Simulation summary

Ba₃WInP₄ (I4/mcm) | DFT (r2SCAN) | formation energy -0.71 eV per atom
(102)-oriented Ba₂Sb surface (I4/mmm) | r²SCAN+rVV10 | surface energy 0.50 J/m²
CsNiO2 (Cmce), double counting: fixed, bands: pbesol, kelvin: 600 | PBEsol+DMFT at 600 K with a fixed double counting, paramagnetic | paramagnet's gap by DMFT 0.0 eV | paramagnet's largest lasting local moment along one axis by DMFT 1.07 μB | largest instantaneous local moment along one axis by DMFT 1.63 μB
MgHf₃Mo (P3) | DFT (r2SCAN) | density 10.42 g/cm³ | energy above competing phases 37 meV/atom | cohesive energy 5.30 eV/atom | states at Fermi level 0.60 per eV per atom